Calculated properties

crystal	symmetry	case	method	remark	surface energy γ [J/m2]
tetragonal Cu₅Au₄Ni	#123	(110) facet, 8.2 Å film	AM05	doubtful: it includes the strain energy of another functional's geometry	1.74
trigonal HfGa₂CdO₆	#164	(10-10) facet, 5.9 Å film	r2SCAN	-	0.67
orthorhombic tellurium(IV) oxide	#46	(010) facet, 13.1 Å film	HISS	doubtful: it includes the strain energy of another functional's geometry	0.37
monoclinic Ru₂V₅	#12	(001) facet, 13.1 Å film	HISS	doubtful: it includes the strain energy of another functional's geometry	3.44
orthorhombic Pd₂P	#36	(010) facet, 8.3 Å film	HSE06	doubtful: it includes the strain energy of another functional's geometry	0.99
rhombohedral ordered Sc₂AgIn₀.₅Al₀.₅	#166	(10-10) facet, 7.0 Å film	r2SCAN	-	1.43
monoclinic UNa₂S₃	#12	(010) facet, 17.8 Å film	r2SCAN	doubtful: it includes the strain energy of another functional's geometry	1.07
rhombohedral NiRuWSi₃	#160	(11-20) facet, 5.8 Å film	MACE-MPA-0 (machine-learned potential)	-	1.63
trigonal CaSr₄Ba₇	#164	(10-10) facet, 5.8 Å film	PET-MAD-S 1.6 (machine-learned potential)	-	0.40
SrAuZnSi2	I-4m2	(100) surface, 6.4 Å film	PBEsol	-	1.06
orthorhombic Si₂CSn	#42	(100) facet, 9.2 Å film	HSE06	doubtful: it includes the strain energy of another functional's geometry	1.06
monoclinic SnHfSe₂Te₂	#12	(100) facet, 6.2 Å film	HSE06	doubtful: it includes the strain energy of another functional's geometry	-0.06
BaAgSbSe3	P21/m	(010) surface, 6.3 Å film	optB88-vdW	doubtful: it includes the strain energy of another functional's geometry	0.65
tetragonal Ir₂Hf₂La	#139	(100) facet, 8.9 Å film	PET-OMAD-S (machine-learned potential)	-	1.55
orthorhombic HgCd₂Te₃	#44	(100) facet, 9.2 Å film	r2SCAN	-	0.22
RaAgPoF	P4/nmm	(100) surface, 7.0 Å film	HSE06	-	0.38
monoclinic W₃HfC₄	#12	(010) facet, 7.8 Å film	r2SCAN	-	2.96
tetragonal FeNb₂	#139	(100) facet, 7.8 Å film	PET-OMat-S (machine-learned potential)	-	2.40
rhombohedral ordered CdS₀.₈Se₀.₂	#166	(11-20) facet, 7.7 Å film	r2SCAN	-	0.66
tetragonal In₂AuNi₂	#127	(101) facet, 12.0 Å film	MACE-MPA-0 (machine-learned potential)	-	0.95
HfZrCS	R3m	(11-20) surface, 8.4 Å film	HSE06	doubtful: it includes the strain energy of another functional's geometry	2.47
tetragonal ZnAcAsO	#129	(101) facet, 3.8 Å film	BEEF-vdW	doubtful: it includes the strain energy of another functional's geometry	0.69
Sr6Pt2Au	P-31m	(10-11) surface, 9.5 Å film	r2SCAN+rVV10	-	0.62
tetragonal RhCa₂	#140	(101) facet, 11.5 Å film	TM	doubtful: it includes the strain energy of another functional's geometry	0.89